| formula | case | functional | remark | result |
|---|---|---|---|---|
| β-Si$_3$N$_4$(0001) with surface group densities of 6.0 nm⁻² (OH) and 6.0 nm⁻² (NH) | reaction O-[C3H9Si]* + Hf(NMe2)4 → O-Hf(NMe2)3* + [C3H9Si]NMe2 (Hf(NMe2)4 = tetrakis(dimethylamido)hafnium) at a full inhibitor layer of (dimethylamino)trimethylsilane (bound by SiMe3(NMe2) + H* → SiC3H9* + C2H7N; 2.0 per nm²), surface cell area 1.50 nm², p = 10 Pa | transition-state theory on rev-vdW-DF2//r2SCAN+rVV10 | not checked against measurements; from a constrained structure, not a true saddle; the slab has a lower form; with estimated vibrations | log10 of the rate constant of the reaction from the adsorbed state in s⁻¹ (250 °C) -11.8 |
| a-Al$_2$O$_3$ slab with 7.2 surface OH per nm² | reaction O-[C6H15Si]* + MoO2Cl2 → O-MoOCl2(O[C6H15Si])* at a full inhibitor layer of butyl(dimethylamino)dimethylsilane (bound by SiMe2(nBu)(NMe2) + H* → SiC6H15* + C2H7N; 2.7 per nm²), supercell area of 1.11 nm² | ωB97M-V//r2SCAN+rVV10 | not checked against measurements; one patch of a glass that a learned potential made; the slab has a lower form | reaction energy (from the separated reactants to the adsorbed products) -0.62 eV |
| In-Zn-O in the amorphous phase, cation composition In:Zn = 5:1 | - | DFT-HSE06 | a learned potential made the glass; not checked against measurements | mean electron effective mass 0.217 m_e |
| an O vacancy near the interface of amorphous ZrO2 on amorphous Al2O3 | 5.2 Å into the amorphous Al2O3 from interface 1, total charge +1, reaction: H in the O vacancy → the vacancy + H on a nearby anion | HSE06 + transition-state theory with a kT/h prefactor | one path at one site in one model; not checked against measurements | log10 of the zero-point-corrected forward rate per second (at 125 °C) -4.8; log10 of the zero-point-corrected forward rate per second (at 400 °C) 2.7; log10 of the zero-point-corrected reverse rate per second (at 125 °C) 1.0; log10 of the zero-point-corrected reverse rate per second (at 400 °C) 6.1 |
| monoclinic ZrO$_2$ (P21/c) | in-plane lattice fixed to the polar phase's (101) plane at +1% biaxial strain, most stable orientation of this phase | DFT (LDA) | not checked against measurements | shortest edge of the pseudocubic cell 4.995 Å; middle edge of the pseudocubic cell 5.066 Å; longest edge of the pseudocubic cell 5.279 Å |
| surface reaction Al(N(CH$_3$)$_2$)3(ads) + Ta(CH$_3$)$_3$Cl$_2$(ads) → Al(N(CH$_3$)$_2$)3Cl(ads) + Ta(CH$_3$)$_3$Cl(ads) on Al-terminated Al$_3$Ta(110) | - | harmonic transition-state theory on r2SCAN+rVV10//rev-vdW-DF2 | the same calculation in rev-vdW-DF2 missed its lab check on barriers; an adsorbed state has a lower form, perhaps behind a barrier | log10 of the forward rate constant in s⁻¹ (200 °C, per site at unit coverages) 4.7; log10 of the forward rate constant in s⁻¹ (300 °C, per site at unit coverages) 5.5; log10 of the forward rate constant in s⁻¹ (400 °C, per site at unit coverages) 6.1 |
| gas-phase dissociation AlH2(NHtBu) → AlH2 + NHtBu | - | PBE0-D3(BJ)//ωB97X-D3(BJ) | not checked against measurements | bond dissociation energy at 0 K 4.15 eV |
| [Co(O$_2$)(H$_2$O)$_5$]+ (solvent: water) | octahedral, quintet, ligand bound by 1 O; ligand, in any protonation state: peroxide | B3LYP-D4/C-PCM with no outer waters | a ligand is largely a radical, so the oxidation state is only formal | bond length from Co to the ligand's O 2.087 Å; shortest bond length from Co to water 2.114 Å; longest bond length from Co to water 2.140 Å |